## H₂O on θ = 0.25 ML O (fcc hollows, 2×2) on Pt(111), molecularly adsorbed at 0.94 per nm²
r²SCAN+rVV10 results
shortest bond from adsorbate O to surface Pt: 2.32 Å
largest change in O-H bond length on adsorption: 0.009 Å